Computed values

[r2SCAN meta-GGA] Ag2 Bi1 La1 O2 S2 [P4mm]: S 3p orbital occupancy per atom = 4.9, mean energy of the filled sulfur 3p states measured from the valence band edge = -2.26 eV
[r2SCAN meta-GGA] In1 Pt1 Si1 [P4/nmm]: Pt 5d orbital occupancy per atom = 8.9, centroid of the occupied Pt 5d PDOS (E_F = 0) = -4.61 eV, In 5s orbital occupancy per atom = 1.0, centroid of the occupied In 5s PDOS (E_F = 0) = -6.35 eV, In 5p orbital occupancy per atom = 2.1, centroid of the occupied In 5p PDOS (E_F = 0) = -3.94 eV
[r2SCAN+U] Fe2 Li3 O6 [C2/m]: Fe 3d orbital occupancy per atom = 5.6, centroid of the occupied Fe 3d PDOS (E_F = 0) = -6.23 eV, O 2p orbital occupancy per atom = 5.0, centroid of the occupied O 2p PDOS (E_F = 0) = -3.36 eV
[r2SCAN meta-GGA] Co3 Sb4 Sc4 [Pm]: Sb 5p orbital occupancy per atom = 3.9, centroid of the occupied Sb 5p PDOS (E_F = 0) = -3.59 eV
[r2SCAN meta-GGA] La1 Mg4 Pt2 Sr1 [Amm2]: La 5d orbital occupancy per atom = 2.6, centroid of the occupied La 5d PDOS (E_F = 0) = -1.93 eV, La 4f orbital occupancy per atom = 0.2, centroid of the occupied La 4f PDOS (E_F = 0) = -1.68 eV, Pt 5d orbital occupancy per atom = 9.4, centroid of the occupied Pt 5d PDOS (E_F = 0) = -3.30 eV
[r2SCAN meta-GGA] Al1 Fe4 Ge1 [C2/m]: Fe 3d orbital occupancy per atom = 6.8, centroid of the occupied Fe 3d PDOS (E_F = 0) = -2.73 eV, Al 3p orbital occupancy per atom = 2.6, centroid of the occupied Al 3p PDOS (E_F = 0) = -4.38 eV, Ge 4s orbital occupancy per atom = 1.4, centroid of the occupied Ge 4s PDOS (E_F = 0) = -10.03 eV
[r2SCAN+rVV10] CaSn2Sb2 [Cmcm]: Sn 5s orbital occupancy per atom = 1.7, centroid of the occupied Sn 5s PDOS (E_F = 0) = -6.61 eV, Sn 5p orbital occupancy per atom = 2.3, centroid of the occupied Sn 5p PDOS (E_F = 0) = -3.57 eV, Sb 5s orbital occupancy per atom = 1.8, centroid of the occupied Sb 5s PDOS (E_F = 0) = -9.15 eV
[r2SCAN meta-GGA] ordered In1.5Al0.5F3 [Fmmm]: F 2p orbital occupancy per atom = 5.6, mean energy of the filled fluorine 2p states measured from the valence band edge = -4.56 eV
[r2SCAN meta-GGA] NiGaCm3S7 [P6_3]: Cm 5f orbital occupancy per atom = 7.1, centroid of the occupied Cm 5f PDOS (VBM set to zero) = -2.55 eV, S 3p orbital occupancy per atom = 4.6, mean energy of the filled sulfur 3p states measured from the valence band edge = -2.41 eV
[r2SCAN meta-GGA] Cu1 H4 Li1 Rb2 [Fddd]: Rb 4p orbital occupancy per atom = 6.0, mean energy of the filled rubidium 4p states measured from the valence band edge = -11.62 eV, Cu 3d orbital occupancy per atom = 9.8, mean energy of the filled copper 3d states measured from the valence band edge = -1.45 eV, H 1s orbital occupancy per atom = 1.5, mean energy of the filled hydrogen 1s states measured from the valence band edge = -2.72 eV
[r2SCAN meta-GGA] Al1 Ga1 La1 Y1 [Amm2]: Ga 4s orbital occupancy per atom = 1.1, centroid of the occupied Ga 4s PDOS (E_F = 0) = -6.00 eV, Ga 4p orbital occupancy per atom = 2.4, centroid of the occupied Ga 4p PDOS (E_F = 0) = -1.62 eV, Al 3p orbital occupancy per atom = 2.3, centroid of the occupied Al 3p PDOS (E_F = 0) = -1.70 eV
[r2SCAN meta-GGA] Co4 Fe1 Zn2 [Cmmm]: Fe 3d orbital occupancy per atom = 6.7, centroid of the occupied Fe 3d PDOS (E_F = 0) = -3.33 eV, Co 3d orbital occupancy per atom = 7.8, centroid of the occupied Co 3d PDOS (E_F = 0) = -2.98 eV, Zn 3d orbital occupancy per atom = 10, centroid of the occupied Zn 3d PDOS (E_F = 0) = -7.45 eV
[r2SCAN meta-GGA] Ga2 Pt1 Rh1 [P4/mmm]: Ga 4p orbital occupancy per atom = 2.1, centroid of the occupied Ga 4p PDOS (E_F = 0) = -5.16 eV
[r2SCAN+rVV10] Rb3 S1 Se2 [P-62m]: Rb 4p orbital occupancy per atom = 6.0, mean energy of the filled rubidium 4p states measured from the valence band edge = -10.84 eV, Se 4p orbital occupancy per atom = 4.8, mean energy of the filled selenium 4p states measured from the valence band edge = -1.64 eV, S 3p orbital occupancy per atom = 4.9, mean energy of the filled sulfur 3p states measured from the valence band edge = -2.00 eV
[r2SCAN meta-GGA] LaPd3Au2 [P6/mmm]: La 5d orbital occupancy per atom = 1.9, centroid of the occupied La 5d PDOS (E_F = 0) = -3.26 eV, La 4f orbital occupancy per atom = 0.2, centroid of the occupied La 4f PDOS (E_F = 0) = -2.50 eV, Pd 4d orbital occupancy per atom = 9.4, centroid of the occupied Pd 4d PDOS (E_F = 0) = -2.53 eV
[r2SCAN meta-GGA] Au1 Ba2 Ge1 [Cmcm]: Ge 4p orbital occupancy per atom = 3.5, centroid of the occupied Ge 4p PDOS (E_F = 0) = -1.81 eV
[r2SCAN meta-GGA] Hf1 Ni4 Rh1 [F-43m]: Hf 5d orbital occupancy per atom = 3.1, centroid of the occupied Hf 5d PDOS (E_F = 0) = -2.80 eV, Ni 3d orbital occupancy per atom = 8.8, centroid of the occupied Ni 3d PDOS (E_F = 0) = -2.05 eV, Rh 4d orbital occupancy per atom = 8.4, centroid of the occupied Rh 4d PDOS (E_F = 0) = -2.42 eV
[r2SCAN+rVV10] Cs3KBr4 [Cmmm]: Cs 5p orbital occupancy per atom = 6.0, mean energy of the filled cesium 5p states measured from the valence band edge = -6.26 eV, K 3p orbital occupancy per atom = 6.0, mean energy of the filled potassium 3p states measured from the valence band edge = -11.67 eV, Br 4p orbital occupancy per atom = 5.8, mean energy of the filled bromine 4p states measured from the valence band edge = -0.36 eV
[r2SCAN meta-GGA] In1 Pd1 Pt1 Ti1 [F-43m]: Ti 3d orbital occupancy per atom = 2.7, centroid of the occupied Ti 3d PDOS (E_F = 0) = -2.39 eV, Pd 4d orbital occupancy per atom = 9.3, centroid of the occupied Pd 4d PDOS (E_F = 0) = -3.49 eV, Pt 5d orbital occupancy per atom = 9.0, centroid of the occupied Pt 5d PDOS (E_F = 0) = -3.85 eV
[r2SCAN meta-GGA] Ba2 S6 Ta1 Zr1 [P2_1/c]: Ba 5p orbital occupancy per atom = 6.0, centroid of the occupied Ba 5p PDOS (E_F = 0) = -13.65 eV, Zr 4d orbital occupancy per atom = 2.8, Ta 5d orbital occupancy per atom = 3.7, S 3p orbital occupancy per atom = 4.9, centroid of the occupied S 3p PDOS (E_F = 0) = -3.70 eV
[r2SCAN meta-GGA] Cu4 Mg5 Rh1 [P4/mmm]: Rh 4d orbital occupancy per atom = 8.9, centroid of the occupied Rh 4d PDOS (E_F = 0) = -2.09 eV, Cu 3d orbital occupancy per atom = 9.9, centroid of the occupied Cu 3d PDOS (E_F = 0) = -3.17 eV
[r2SCAN meta-GGA] Ge2 Ir2 U1 [P4/nmm]: Ge 4s orbital occupancy per atom = 1.3, centroid of the occupied Ge 4s PDOS (E_F = 0) = -9.60 eV, Ge 4p orbital occupancy per atom = 2.7, centroid of the occupied Ge 4p PDOS (E_F = 0) = -4.12 eV
[r2SCAN meta-GGA] La2MnNi2 [Immm]: La 5d orbital occupancy per atom = 2.5, centroid of the occupied La 5d PDOS (E_F = 0) = -2.03 eV, La 4f orbital occupancy per atom = 0.2, centroid of the occupied La 4f PDOS (E_F = 0) = -1.58 eV, Mn 3d orbital occupancy per atom = 5.5, centroid of the occupied Mn 3d PDOS (E_F = 0) = -3.23 eV
[r2SCAN meta-GGA] As1 Ce1 N2 Pa1 [I4mm]: N 2p orbital occupancy per atom = 3.6, mean energy of the filled nitrogen 2p states measured from the valence band edge = -3.32 eV
[r2SCAN+U] BaV3(BO3)4 [P1]: O 2p orbital occupancy per atom = 5.0, mean energy of the filled oxygen 2p states measured from the valence band edge = -4.63 eV
[r2SCAN+U] Co2 Cs2 O6 Pa1 [P2_1/m]: Cs 5p orbital occupancy per atom = 5.9, mean energy of the filled cesium 5p states measured from the valence band edge = -7.54 eV, Co 3d orbital occupancy per atom = 7.0, mean energy of the filled cobalt 3d states measured from the valence band edge = -3.99 eV, Pa 6d orbital occupancy per atom = 1.7, mean energy of the filled protactinium 6d states measured from the valence band edge = -3.62 eV
[r2SCAN+U] Ba3CrSn2O9 [C2/m]: Sn 5p orbital occupancy per atom = 0.9, mean energy of the filled tin 5p states measured from the valence band edge = -4.32 eV, O 2p orbital occupancy per atom = 5.2, mean energy of the filled oxygen 2p states measured from the valence band edge = -2.14 eV
[r2SCAN meta-GGA] NbCoGa [P63/mmc]: Nb 4d orbital occupancy per atom = 4.3, centroid of the occupied Nb 4d PDOS (E_F = 0) = -2.62 eV, Co 3d orbital occupancy per atom = 7.8, centroid of the occupied Co 3d PDOS (E_F = 0) = -2.13 eV, Ga 4s orbital occupancy per atom = 1.1, centroid of the occupied Ga 4s PDOS (E_F = 0) = -7.38 eV
[r2SCAN meta-GGA] Ge2 Hf1 Zn1 [P4/nmm]: Ge 4p orbital occupancy per atom = 3.0, centroid of the occupied Ge 4p PDOS (E_F = 0) = -3.90 eV
[r2SCAN+rVV10] LiBC2O4F2·2H2O [P2_1/c]: O 2p orbital occupancy per atom = 4.8, mean energy of the filled oxygen 2p states measured from the valence band edge = -3.51 eV, F 2p orbital occupancy per atom = 5.5, mean energy of the filled fluorine 2p states measured from the valence band edge = -4.06 eV
[r2SCAN meta-GGA] PbBi6O4(PO4)4 [P-1]: Pb 6s orbital occupancy per atom = 1.9, mean energy of the filled lead 6s states measured from the valence band edge = -4.67 eV, Pb 6p orbital occupancy per atom = 0.8, mean energy of the filled lead 6p states measured from the valence band edge = -3.30 eV, Bi 6s orbital occupancy per atom = 1.8, mean energy of the filled bismuth 6s states measured from the valence band edge = -7.89 eV
[r2SCAN meta-GGA] Au1 Hf2 Sb3 [P-4m2]: Sb 5p orbital occupancy per atom = 3.6, centroid of the occupied Sb 5p PDOS (E_F = 0) = -2.97 eV